DFT results

Cl-passivated Si(001)-(2×1) with rebonded SB step edges, reaction GeH2(g) + Cl* → GeH2Cl* (insertion in a surface bond) at a surface Si atom that is rebonded to a step, 4.73 nm² simulation cell by r2SCAN+rVV10 (remark: not checked against measurements) -> surface reaction barrier from the adsorbed reactant, E_act 1.20 eV, transition-state energy relative to the separated reactants -0.11 eV, Ea,rev 1.91 eV
amorphous SiO2 with 4.1 OH per nm², carrying the product of O-H* + Mo(cht)(CO)3 → O-Mo(CO)3(cht·H)*, reaction Mo(CO)3(cht·H)* + H2 → MoH(CO)3* + cht·H2, 1.45 nm² periodic slab model by ωB97M-V//r2SCAN+rVV10 (remark: not checked against measurements; one patch of a glass that a learned potential made; the slab has a lower form) -> ETS − EIS, with the adsorbed state as initial state (IS) 1.42 eV, transition-state energy relative to the separated reactants 1.24 eV, reaction energy with the products still adsorbed, referenced to the separated reactants 0.26 eV, reaction energy including product desorption, relative to the separated reactants 1.38 eV, E(separated products) − E(separated reactants), with the surface annealed 0.97 eV, ΔE_des (gaseous product) 1.12 eV